First-principles data

rev-vdW-DF2//r²SCAN+rVV10 run on clean silicon (001) surface with a 2×1 reconstruction, reaction AsH2C(CH3)3(g) → AsHC(CH3)3* + H* (dissociative adsorption) at neighbouring atoms of two dimers in one row (bare Si and bare Si), cell cross-section 2.36 nm² parallel to the surface (remark: not checked against measurements) finished: E_ads before reaction (negative = bound) = -1.31 eV
RPBE//rev-vdW-DF2 run on elementary step BHBr2* + * → BHBr* + Br* on Mo(110) (remark: the saddle is mainly another motion than the bond's breaking) finished: transition-state energy relative to the adsorbed reactant = 0.03 eV, saddle-point energy with respect to the gaseous reactant = -1.71 eV
r²SCAN with semicore states run on non-crystalline In-Ga oxide of metal composition In:Ga = 1:5, O atom (bonded to 1 In and 2 Ga at 1.83 to 2.12 Å), no defects, quench #2 (remark: such values missed their lab check; a learned potential made the glass) finished: oxygen-17 quadrupolar coupling C_Q = 6.36 MHz
PBEsol ΔSCF on r²SCAN+rVV10 geometries run on hydroxylated monoclinic HfO2 (-111) facet with 2.3 terminal OH and 2.3 μ-OH groups per nm², Mg atom (bonded to 6 C, and to 2 O of the surface) of intact adsorbed MgCp2, surface coverage 0.76 nm⁻² (remark: not checked against measurements; partly dissociated, with a bond stretched by over 18%) finished: core-level Mg 2p3/2 binding-energy shift (relative to Mg bonded to 10 C in gaseous MgCp2) = -1.33 eV
RPBE//rev-vdW-DF2 run on the reaction CH2C(C)C(CHC)CHCHCC* → CCHCCHCHCC* + CH2CC* on Ru(10-11) finished: transition-state energy relative to the adsorbed reactant = 0.90 eV
r²SCAN+rVV10//rev-vdW-DF2 run on the reaction CH3NCH2* → CH3NCH* + H* on Si-terminated TaSi2(10-12) (remark: the same calculation in rev-vdW-DF2 missed its lab check) finished: transition-state energy relative to the adsorbed reactant = 0.87 eV, saddle-point energy with respect to the gaseous reactant = -1.23 eV
HSE06 on r²SCAN geometries run on amorphous In-Ga-Zn oxide (In:Ga:Zn = 10:1:1), O atom (bonded to 3 In and 1 Zn; 3.07 Å from the defect) at an O vacancy (charge +2; the missing O was bonded to 3 In and 1 Zn; nearest metals Zn at 2.3 Å, In at 2.3 Å, In at 2.4 Å, In at 2.7 Å and Zn at 3.1 Å) (remark: such values missed their lab check; a learned potential made the glass) finished: oxygen-17 quadrupolar coupling C_Q = 1.32 MHz
r²SCAN with HSE06 band edges run on beta-Ga2O3 in C2/m, W substituting for Ga, 4i Wyckoff site, 6 O neighbours, mean distance 2.00 Å (remark: an unsure finite-size correction; such peaks were too low in GaN) finished: PL peak position for radiative electron capture by the +3 charge state = 1.36 eV
r²SCAN run on beta-Si3N4 in P63/m, interstitial N, net spin 1 μB at charge -2 and 0 μB at charge -3, in a metastable form at charge -2 (remark: one charge is never the lowest (negative U); an unsure charge correction) finished: mass-weighted displacement ΔQ between charge states -2 and -3 = 1.37 amu^½ Å, largest atom displacement on changing charge state, -2/-3 = 0.11 Å
PBE0-D3(BJ) run on gas-phase reaction Zr(CH3)2Cp2 → Zr(CH3)2Cp + Cp (remark: not checked against measurements) finished: ΔH_298K of reaction = 417.9 kJ/mol, reaction entropy at 298 K and 1 bar = 245 J/(mol K)
HSE06 at r²SCAN's lattice run on alpha-Al2O3 in R-3c, Ca on Al's site next to interstitial H, charge +1, C1 symmetry, local vibrational mode: the 2nd highest of 3, a bend or wag of H across its bond to O finished: harmonic frequency = 1383 cm^-1
LAK on r²SCAN geometries run on Tl-doped Ge (Fd-3m, 6.8×10²⁰ cm⁻³, 1.56 at.% substitutional Tl), neutral dopants on a regular lattice, r2SCAN cell of the dopant-free crystal, SOC off, L valley used for the CBM (remark: the same calculation in HSE06 missed its lab check) finished: computed Eg(doped) − Eg(undoped), taken between host-like band edges = -0.132 eV
r²SCAN with semicore states run on low-density a-InGaZnO4 (ρ = 5.24 g/cm³), Zn atom (bonded to 4 O at 1.92 to 2.06 Å), no defects, quench #4 (remark: such values missed their lab check; a learned potential made the glass) finished: nuclear quadrupole coupling constant C_Q of ⁶⁷Zn = 27.3 MHz
transition-state theory on rev-vdW-DF2//r²SCAN+rVV10 run on OH-terminated a-SiO2, 4.1 OH/nm², etch step (*O)2SiF(OH) + HF(g) + NH3(g) → (*O)SiF2(OH) + *OH + NH3(g) (HF breaking the Si-O back bond, with NH3 as the proton's relay), initial first coordination shell of one Si: F at 1.59 Å and O at 1.59, 1.61, 1.63 Å, in-plane cell area 1.45 nm² (remark: r2SCAN+rVV10 missed its lab check on barriers; one patch of a glass that a learned potential made; one site of one small amorphous model; the products lie above the transition state; the reference surface relaxed to a lower form; the surface is metastable, as it has a lower form) finished: log10 k_ads→TS (s⁻¹) at 25 °C, adsorbed state as reactant = 2.5, log10 k_ads→TS (s⁻¹) at 250 °C, adsorbed state as reactant = 6.7, log10 k_ads→TS (s⁻¹) at 600 °C, adsorbed state as reactant = 9.0
transition-state theory on rev-vdW-DF2//r²SCAN+rVV10 run on bare TiN(100), reaction SiPh(OMe)3 → C9H13O3Si* + H* (by C-H scission, with the H going to the surface's N; SiPh(OMe)3 = trimethoxy(phenyl)silane), 1.16 nm² cell, gas at 10 Pa (remark: this method missed its lab check on sticking probabilities; crowded by its periodic images; with estimated vibrations) finished: log10 of the rate constant from the adsorbed state in s⁻¹ at 250 °C = 1.7
HSE06 run on delafossite CoPdO2 in R-3m, r2SCAN structure finished: Fermi velocity averaged over the Fermi surface = 10.4 ×10⁵ m/s
PBEsol run on Ti atom adsorbed on the Al-terminated (001) surface of D0_22 Al3Ti, unreconstructed surface, lowest-energy termination (remark: the same calculation in r2SCAN missed its lab check on pure metals' adatoms; its lowest form is Ti on Al's site plus Al adatom; uses lower magnetic states in which it wasn't relaxed) finished: energy barrier to migration = 1.70 eV, Arrhenius activation energy for diffusion (formation + migration), stoichiometric material at 300 °C = 3.55 eV, migration barrier counted from the lowest metastable state on its path = 0.97 eV
RPBE ΔSCF on r²SCAN+rVV10 geometries run on Ir(111), with a quarter layer of O in fcc hollows (2×2), Al atom (in C4H10AlO; bonded to O and C, and to O and Ir of the surface) of reacted AlMe2(OiPr) (split into C4H10AlO (on Ir and O) and CH3 (on O)), coverage 0.98 per nm² (remark: not checked against measurements; other products may be lower) finished: core-level Al 2p3/2 binding-energy shift (relative to Al bonded to O and 2 C in gaseous AlMe2(OiPr), after adding the adsorbate-free surface's work function) = -1.34 eV
r²SCAN run on non-crystalline In-Ga oxide of metal composition In:Ga = 1:2, O atom (bonded to 2 In and 1 Ga; 3.29 Å from the defect) at interstitial H (charge -1; as a hydroxyl; nearest metals In at 2.6 Å, In at 2.7 Å, Ga at 2.9 Å, Ga at 3.0 Å and Ga at 3.2 Å) (remark: such values missed their lab check; a learned potential made the glass; metals trap two of the electrons, and in HSE06 such forms are almost never as stable as charge +1; includes a lasting rearrangement of the glass) finished: oxygen-17 quadrupolar coupling C_Q = 5.92 MHz, EFG asymmetry parameter η = 0.28
B2GP-PLYP-D3(BJ)//ωB97X-D3(BJ) run on cleavage of the Al(OSiH3)–Cl bond in gas-phase AlCl(OSiH3) (remark: not checked against measurements) finished: ΔE_diss(0 K) = 2.96 eV
r²SCAN run on F at the coincidence interface of Ir(111) with bcc Ta(110), substituting for Ir on the interface plane, one solute atom per 0.77 nm², matched at 6:5 surface cells, rotated by 19.5°, Ta strained by 0.8% and -1.3% (remark: not checked against measurements; an idealized interface, with no sites tried inside the Ta; the solute relaxes over 1 Å off that site) finished: ΔE_seg (bulk Ir substitutional reference, negative = exothermic segregation) = -2.16 eV
r²SCAN+rVV10 + harmonic transition-state theory on rescaled r²SCAN geometries and vibrations run on RuO2 in P42/mnm, H migration by the interstitial mechanism, no tunneling, in the slowest direction, within the (001) plane (remark: not checked against measurements; run without spin, though r2SCAN would give the crystal moments) finished: log10 of the diffusion coefficient in m²/s at 100 °C = -23.2, log10 of the diffusion coefficient in m²/s at 400 °C = -15.5, log10 of the diffusion coefficient in m²/s at 800 °C = -12.0, activation energy for diffusion from the Arrhenius slope at 400 °C = 1.27 eV, common logarithm of the diffusion frequency factor D₀ in m²/s at 400 °C = -6.0
ωB97M-V//ωB97X-D3(BJ) run on SbOF⁻ formation by gas-phase elimination of atomic O from SbO2F⁻ (remark: not checked against measurements; unsure, as CCSD(T) disagrees) finished: fragmentation energy at 0 K = 3.74 eV
r²SCAN ΔSCF on r²SCAN+rVV10 geometries run on Si0.5Ge0.5(100)-2×1 with 1 ML of H (one on every dimer atom), N atom (in C9H24HfN3; bonded to 2 C and Hf; one of 3 alike) of the adsorbed product of the step Si-H* + Hf(NEtMe)4 → Si-Hf(NEtMe)3* + HNEtMe, surface coverage 0.82 nm⁻² (remark: its lab check passed, but had no case like this; one random arrangement of the alloy; the product may have lower forms) finished: EB(N 1s) (adsorbate-free surface E_vac = 0, calibrated to one experimental line) = 402.70 eV
r²SCAN+rVV10 run on initially bare Ag(111), after adsorbing 20.8 Cl per nm², removal of one surface atom as AgCl(g), 0.86 nm² cell (remark: not checked against measurements; a rebuilt layer, which a real surface needn't reach; an upper bound) finished: lowest-energy removal cost among the sites examined, any ligands taken off the surface = 2.47 eV
scalar-relativistic r²SCAN run on free pair of neutral potassium and rhenium atoms, lowest state found, positive when the dipole vector (− to +) points toward Re finished: dipole moment at R = 0.3 Å = -3.35 D, dipole moment at R = 0.35 Å = -1.95 D, dipole moment at R = 0.4 Å = -1.61 D, dipole moment at R = 0.45 Å = -1.73 D, dipole moment at R = 0.5 Å = -1.74 D, dipole moment at R = 0.6 Å = -1.15 D
r²SCAN run on 4H-SiC, C self-interstitial next to Sc substituting for Si, 4H polytype, charge -2, Cs symmetry, local vibrational mode: the 3rd highest of 3, in a phonon gap (remark: its lab check passed, but had no case like this) finished: Δω_harm (¹²C→¹³C at defect C) = -4.2 cm^-1
HSE06 on r²SCAN geometries run on non-crystalline Ga-Zn oxide of metal composition Ga:Zn = 1:5, O atom (bonded to 1 Ga and 2 Zn at 1.85 to 1.91 Å), no defects, quench #2 (remark: such values missed their lab check; a learned potential made the glass) finished: oxygen-17 quadrupolar coupling C_Q = 5.40 MHz
r²SCAN run on La2O3 in P-3m1, A-type structure, in tension along [0001], other stresses relaxed finished: stored elastic energy at 15% elongation = 96.8 meV/atom, stored elastic energy at 16.2% elongation = 110.3 meV/atom, stored elastic energy at 17.5% elongation = 123.5 meV/atom
r²SCAN on HSE06 geometries run on sinoite (Si2N2O), Ge substituting for Si, charge -1, spin 1/2, about C1 symmetry, nucleus: Si with 1 O at 1.64 Å and 3 N at 1.67 to 1.73 Å, 3.01 Å from the atom with the most spin (remark: this charge is never the stable one; the isotropic part lacks core polarization) finished: Fermi-contact hyperfine coupling a for silicon-29 = 7.24 MHz, anisotropic HF interaction constant b for ²⁹Si (defined by A∥ = a + 2b) = -1.19 MHz
RPBE ΔSCF on r²SCAN+rVV10 geometries run on clean (111) surface of aluminum, surface Al atom (bonded to 8 Al, and to O of the adsorbate; 0.1 Å above the adsorbate-free surface's top heavy atom; one of 2 alike) beside reacted MoO2Cl2 (split into ClMo (on Al), 2 × O (on Al) and Cl (on Al)), surface coverage 0.91 nm⁻² (remark: its lab check passed, but had no case like this; other products may be lower) finished: EB(Al 2p3/2) (EF = 0, calibrated to one experimental line) = 73.20 eV, Al 2p3/2 chemical shift referenced to the substrate's own Al 2p3/2 line = 0.55 eV
r²SCAN run on 180° ferroelectric domain wall lying in the (10-10) plane of wurtzite AlN, (10-10) inversion domain boundary, IDB* structure, εxx = εyy = -3% with z ∥ c (remark: not checked against measurements) finished: domain wall energy = 277.5 mJ/m², energy barrier for domain-wall motion by one step, per unit area = 731.6 mJ/m², polarisation difference between the two domains separated by the wall = 298.6 μC/cm2